DFT results

Compound & Symmetry & System & Method & Remark & Lattice thermal conductivity along b at 300 K by the Boltzmann equation in a learned potential [W/(m K)] & Lattice thermal conductivity along c at 300 K by the Boltzmann equation in a learned potential [W/(m K)] \\
\hline
cubic VFeRuAl & F-43m, no. 216 & temperature: 300 & Boltzmann equation in PET-MAD, on a structure that the potential relaxed and DFT didn't & without scattering by electrons & 33.75 & 33.75 \\